{"compound": "Pb2TiSnO6 (lead titanium tin oxide)", "space_group": "Pmm2", "method": "MACE-MPA-0 (machine-learned potential)", "lowest optical phonon at the zone centre (negative if imaginary) [cm⁻¹]": -40.94}
{"compound": "GaInPSb", "space_group": "P3m1", "method": "DFT-PBE", "lowest optical phonon at the zone centre (negative if imaginary) [cm⁻¹]": 39.49}
{"compound": "Ca2TiNbO6 (calcium titanium niobium oxide)", "space_group": "Pmm2", "method": "SevenNet-0 (machine-learned potential)", "lowest optical phonon at the zone centre (negative if imaginary) [cm⁻¹]": 78.65}
{"compound": "SbSe3", "space_group": "P4/mmm", "method": "DFT-PBEsol", "lowest optical phonon at the zone centre (negative if imaginary) [cm⁻¹]": 39.61}
{"compound": "gray antimony (Sb)", "system": "under 0.5 GPa", "method": "DFT-PBE", "lowest optical phonon at the zone centre (negative if imaginary) [cm⁻¹]": 97.96}
{"compound": "YAgZnP2 (yttrium silver zinc phosphide)", "space_group": "P3m1", "method": "PET-MAD-S 1.6 (machine-learned potential)", "lowest optical phonon at the zone centre (negative if imaginary) [cm⁻¹]": 75.08}
{"compound": "LaYAl2O6 (lanthanum yttrium aluminum oxide)", "space_group": "P4/mmm", "method": "MACE-MPA-0 (machine-learned potential)", "lowest optical phonon at the zone centre (negative if imaginary) [cm⁻¹]": -62.88}
{"compound": "SnSi3 (tin silicide)", "space_group": "R3m", "system": "+0.5% strain applied along the [11-20] axis", "method": "PET-OMAD-S (machine-learned potential)", "lowest optical phonon at the zone centre (negative if imaginary) [cm⁻¹]": 63.16}
{"compound": "A15 Ti3Ir", "space_group": "Pm-3n", "system": "-1.6% uniaxial strain along [111]", "method": "PET-MAD-S 1.6 (machine-learned potential)", "lowest optical phonon at the zone centre (negative if imaginary) [cm⁻¹]": 120.6}
{"compound": "ZrTi5N6", "space_group": "C2/m", "method": "PET-OMAD-S (machine-learned potential)", "lowest optical phonon at the zone centre (negative if imaginary) [cm⁻¹]": 160.6}
{"compound": "CdY4As4S", "space_group": "R3m", "method": "DFT-PBE", "lowest optical phonon at the zone centre (negative if imaginary) [cm⁻¹]": 18.74}
{"compound": "Cs2Ge2Br3I3", "space_group": "Pmmm", "method": "DFT-PBE", "lowest optical phonon at the zone centre (negative if imaginary) [cm⁻¹]": -139.3}
{"compound": "ZrGeSi2O8", "space_group": "C2", "method": "SevenNet-0 (machine-learned potential)", "lowest optical phonon at the zone centre (negative if imaginary) [cm⁻¹]": 33.21}
{"compound": "CaBaSn2O6 (calcium barium tin oxide)", "space_group": "P4/mmm", "method": "MACE-MPA-0 (machine-learned potential)", "lowest optical phonon at the zone centre (negative if imaginary) [cm⁻¹]": -126.6}
{"compound": "beta-beryllium oxide", "system": "(001) in-plane biaxial strain of +1%", "method": "DFT-r2SCAN", "lowest optical phonon at the zone centre (negative if imaginary) [cm⁻¹]": 193.5, "mean electronic relative permittivity": 2.879, "expt.": "unstrained BeO (wurtzite, P63mc): electronic permittivity = 3"}
{"compound": "YGaAl2N4", "space_group": "P-42m", "system": "on the lattice of ScGaAl2N4", "method": "PET-OMat-S (machine-learned potential)", "lowest optical phonon at the zone centre (negative if imaginary) [cm⁻¹]": 151.3}
{"compound": "aluminum oxyfluoride (AlOF)", "space_group": "Pmmn", "method": "PBE+D3(BJ)", "lowest optical phonon at the zone centre (negative if imaginary) [cm⁻¹]": 217.9, "mean electronic relative permittivity": 2.468, "long-wavelength refractive index (mean over directions)": 1.571}
{"compound": "TaN", "space_group": "P63/mmc", "method": "DFT-PBEsol", "lowest optical phonon at the zone centre (negative if imaginary) [cm⁻¹]": 124.2}
{"compound": "Ge2S3Se", "space_group": "P3m1", "method": "PBE+D3(BJ)", "lowest optical phonon at the zone centre (negative if imaginary) [cm⁻¹]": 30.54}
{"compound": "intermetallic AuInSn2", "space_group": "P-3m1", "method": "WC", "lowest optical phonon at the zone centre (negative if imaginary) [cm⁻¹]": 57.91}
{"compound": "LiCl", "space_group": "P63mc", "method": "PBE+D3", "lowest optical phonon at the zone centre (negative if imaginary) [cm⁻¹]": 71.53}
{"compound": "intermetallic PdFe2", "space_group": "C2/c", "method": "MACE-MPA-0 (machine-learned potential)", "lowest optical phonon at the zone centre (negative if imaginary) [cm⁻¹]": 93.46}
{"compound": "barium antimonate (BaSb2O6)", "space_group": "P-31m", "system": "(0001) in-plane biaxial strain of -1.2%", "method": "DFT-r2SCAN", "lowest optical phonon at the zone centre (negative if imaginary) [cm⁻¹]": 92.27}
{"compound": "cadmium fluoride (CdF2)", "system": "atomically thin sheet, uniaxial ε = +3.2% along the shortest lattice translation", "method": "DFT-r2SCAN", "lowest optical phonon at the zone centre (negative if imaginary) [cm⁻¹]": 247.3}